Calculated properties

## stannite CdCu2GeSe4
r2SCAN meta-GGA results
E_form: -0.4 eV/atom

## MnCd16Si15N32 (#1)
r2SCAN meta-GGA results
bulk modulus K: 187 GPa

## Mn5La5O16(001) slab (#1)
r2SCAN meta-GGA results
specific surface energy: 1.2 J/m2

## Cr2BiGdO8 (#44)
r2SCAN+U results
magnetization M: 0.4 μ_B/atom

## GaSrSiH(0001) slab (#156)
r2SCAN meta-GGA results
remark: may be polar
specific surface energy: 0.7 J/m2

## ilmenite SnMgO3
G₀W₀@r2SCAN results
calculated direct–fundamental quasiparticle gap difference (G₀W₀, electron–hole interaction neglected): 0.21 eV

## GaNb4C3 (#194), neutral Va_Ga defect
r2SCAN meta-GGA results
change in net spin moment caused by a single vacancy: 0.00 Bohr magnetons

## MoZn35O36 (#156)
r2SCANh results
remark: the magnetic order is undecided
maximum local moment m_max: 1.03 Bohr magnetons
magnetization: 0.03 T

## Ga2AuPr(01-12) slab (#166)
r2SCAN meta-GGA results
remark: on (01−12), nearest to Ga and Pr
r2SCAN dissociative adsorption energy of CH4 (adjacent fragments): 0.73 eV

## ordered Cd0.8Zn0.2S (#160), gap: HSE06, wavelength: 589, thickness: 500
an independent-particle absorption spectrum (r2SCAN, shifted to HSE06's gap) results
calculated absorption onset relative to the band gap: 0.04 eV
refractive index at a wavelength of 589 nm: 2.48
double refraction for 589 nm light: 0.004

## TiAlN2 (#166), dilute Cr impurity
r2SCAN meta-GGA results
solution enthalpy ΔH_sol of chromium: -1.33 eV
Cr dissolution enthalpy under solute-saturated conditions: -0.63 eV
volume change per Cr solute atom: 1.0 Å3

## Mn2BaAs2 (#139)
r2SCAN meta-GGA results
E_form: -1.0 eV/atom